Calculated properties

the gas-phase oxidative addition RhCl3 + H2O → RhH(OH)Cl3 | transition-state theory with Eckart tunneling on PBE0-D3(BJ)//ωB97X-D3(BJ) (remark: the same calculation in ωB97M-V missed its lab check on rates; a ground state's spin is unsure; needs a change of spin, so may be far slower; may be far slower at low pressure; a path in another spin may be far faster) | log10 of the triplet-channel high-pressure limiting rate coefficient in cm³ molecule⁻¹ s⁻¹ at 100 °C: -28.5 | log10 of the triplet-channel high-pressure limiting rate coefficient in cm³ molecule⁻¹ s⁻¹ at 200 °C: -25.1 | log10 of the triplet-channel high-pressure limiting rate coefficient in cm³ molecule⁻¹ s⁻¹ at 300 °C: -22.9 | log10 of the triplet-channel high-pressure limiting rate coefficient in cm³ molecule⁻¹ s⁻¹ at 400 °C: -21.3
ZrB2 (P6/mmm, #191), vacancy-mediated indium diffusion, replacing zirconium, with a zirconium-site vacancy as its partner | RPBE on r2SCAN geometries (remark: not checked against measurements; activation energies built on it missed their lab check) | migration barrier within the (001) plane: 5.08 eV | E_m (3D), upper bound: 8.13 eV | E_saddle,max (solute hops) − E_min (solute–vacancy pair): 0.85 eV
alpha-Bi2Se3, Cu_i | r2SCAN+rVV10 with HSE06 band edges + a hydrogenic model with r2SCAN's band mass (remark: a lower state may be missing; spin-orbit coupling matters here, and is left out; less sure for a partly filled d or f shell; this method missed its lab check) | (0/+) defect level above the top of the valence band: 0.81 eV | (0/+) defect level below the bottom of the conduction band: 0.00 eV
SiN:H (Si-rich, amorphous, H content 13 at.%, model Si52N56H16), reaction Si-H + H2 → Si-H + H2 of one molecule with one Si-H bond, for one typical 1.49 Å Si–H bond, with the attacked Si bonded to 1 H, 1 N and 2 Si, and the leaving H to 1 Si | transition-state theory on r2SCAN+rVV10 (remark: not checked against measurements; the glass is a bond-switching model; other bonds change too; may be several orders of magnitude too high; no tunnelling or back reaction) | lg k at 25 °C (rate constant k in s⁻¹, reactant molecule already beside the bond): -22.0 | log₁₀ of the pseudo-first-order rate constant per bond in s⁻¹, in equilibrium with gas at 1 bar and 25 °C: -36.7
amorphous SiO2 surface carrying 4.1 × 10¹⁴ OH/cm², band of the Si-O stretch of O bonded to Hf and Si (mixed with the Si-O stretch of OH bonded to Si; one mode per cell) at the reacting site before the step O-H* + O-Hf(C5H5)(NMe2)2* → (O)2Hf(C5H5)(NMe2)* + HNMe2 (earlier: HfCp(NMe2)3 binds at O-H and loses NMe2 as HNMe2), slab model with a cell area of 1.5 nm² | r2SCAN+rVV10 (remark: not checked against measurements; one small patch, and a learned potential made the glass) | absolute IR intensity A per cell (E-field perpendicular to the surface): 23 km/mol
reaction Rh(CH2CHCH2)(CO)2* → Rh(CH2CHCH2)(CO)* + CO* on Si-terminated MnP-type RhSi(011) (axes b < a < c) precovered with 3.8 N(CH3)2 per nm², periodic surface cell of 1.58 square nanometres | optB88-vdW//rev-vdW-DF2 (remark: the same calculation in rev-vdW-DF2 missed its lab check on clean surfaces' barriers) | transition-state energy relative to the adsorbed reactant: 0.81 eV | apparent activation barrier, referenced to the gas-phase reactant: -1.33 eV
the product complex of the gas-phase ligand exchange VOCl3 + Al(N(CH3)2)3 → VO(N(CH3)2)Cl2 + Al(N(CH3)2)2Cl, singlet | ωB97X-D3(BJ) | distance between the Al and Cl atoms that become bonded in the reaction: 2.13 Å | Al-Cl Mayer bond order (bond formed by the reaction): 1.16
GaAs, Si_Ga–V_Ga, charge 0, spin 1, about C1 symmetry, nucleus: As with 3 Ga at 2.43 to 2.46 Å, 3.66 Å from the atom with the most spin | DD-PBE0 on HSE06 geometries (remark: the ground state is unsure; rough, as it's sensitive to the k-mesh) | ⁷⁵As nuclear quadrupole coupling constant: -37.3 MHz
a-In-Ga-O (cation ratio In:Ga = 2:1), O atom (bonded to 2 In and 1 Ga; 2.60 Å from the defect) at an O vacancy holding one H (charge -1; as H on metal; the missing O was bonded to 2 In and 2 Ga; nearest metals In at 1.9 Å, Ga at 1.9 Å, Ga at 2.1 Å, In at 2.6 Å and Ga at 3.5 Å) | HSE06 on r2SCAN geometries (remark: such values missed their lab check; a learned potential made the glass; metals trap two of the electrons, and in HSE06 such forms are almost never as stable as charge +1) | C_Q (e²qQ/h) of ¹⁷O: 5.11 MHz
(111)-oriented Si slab terminated with one H per top atom and then given 7.8 I-for-H substitutions per nm², recoil ejection of SiI from the surface, recoil group: whole SiI, direction: outward normal, Si-Si bonds to surface: 3, depth of group's Si below highest atom: 2.45 Å, cell: 1.15 nm², temperature: 0 K | HSE06 on r2SCAN geometries (remark: the same calculation in r2SCAN missed its lab check on differences between elements' cohesive energies) | unrelaxed binding energy of SiI (cost of removal as a neutral unit, all atoms fixed): 5.73 eV
monoclinic ZrO2 (P21/c, #14), Au_Zr, charge 0, spin 1/2, about C1 symmetry, nucleus: O with 3 Zr at 2.08 to 2.18 Å, 2.71 Å from the atom with the most spin | PBEsol on HSE06 geometries (remark: this charge is never the stable one) | isotropic ¹⁷O hyperfine constant A_iso: -1.48 MHz | anisotropic part b of the ¹⁷O hyperfine interaction (A∥ = a_iso + 2b): -4.95 MHz | eQV_zz/h at the ¹⁷O nucleus: 0.93 MHz | site spin magnetisation (Voronoi-cell integration): 0.030 electrons
Nb2N (P-31m), Ge migration by the vacancy mechanism, on Nb's site, paired with a vacancy of Nb | PBEsol on r2SCAN geometries (remark: not checked against measurements; activation energies built on it missed their lab check) | migration barrier within the (001) plane: 3.27 eV | E_m (3D), upper bound: 3.27 eV | E_saddle,max (solute hops) − E_min (solute–vacancy pair): 0.73 eV
MgO, Sc_Mg–V_Mg, charge +2, spin 3/2, about C2v symmetry, nucleus: Sc with 6 O at 2.05 to 2.17 Å, part of the defect, 3.57 Å from the atom with the most spin | DD-PBE0 on HSE06 geometries | site spin magnetisation (Voronoi-cell integration): -0.002 electrons
SiH2I2 on CoSi(100), Co/Si-terminated, precovered with EtCp at 1.9 nm⁻², periodic surface cell of 1.56 square nanometres | r2SCAN+rVV10//rev-vdW-DF2 (remark: the same calculation in rev-vdW-DF2 missed its lab check on clean surfaces; it may split as it lands; the slab's lower magnetic state isn't used) | adsorbate binding energy (negative = attractive): -2.55 eV
a-InGaZnO4 obtained at a quenching rate of 3 K ps⁻¹, O atom (bonded to 1 In, 1 Ga and 2 Zn; 3.35 Å from the defect) at interstitial H (charge +1; as a hydroxyl; nearest metals Ga at 2.3 Å, Ga at 2.6 Å, In at 2.8 Å, Zn at 2.9 Å and In at 3.0 Å) | DFT (r2SCAN) (remark: such values missed their lab check; a learned potential made the glass; includes a lasting rearrangement of the glass) | C_Q (e²qQ/h) of ¹⁷O: -2.16 MHz | EFG asymmetry parameter η: 0.58
HfO2 (Pca21, #29), In_Hf, charge 0, spin 1/2, about C1 symmetry, nucleus: O with 2 Hf at 2.04 to 2.14 Å, 1 O at 2.32 Å and 1 In at 2.47 Å, with the most spin | hybrid DFT (HSE06) (remark: a lower, rearranged state exists; the electron may be partly the host's own) | PAW-sphere p spin population of the atom: 0.456 electrons